{"compound": "amorphous InGaZnO4 of low density (5.53 g/cm³)", "system": "O atom (bonded to 2 In, 1 Ga and 1 Zn; 3.92 Å from the defect) at an O vacancy (charge 0; the missing O was bonded to 2 In and 1 Ga; nearest metals Ga at 1.8 Å, In at 1.8 Å, In at 2.7 Å, Ga at 2.9 Å and Zn at 3.3 Å)", "method": "HSE06 on r2SCAN geometries", "remark": "such values missed their lab check; a learned potential made the glass", "quadrupole coupling C_Q of ¹⁷O [MHz]": 2.42}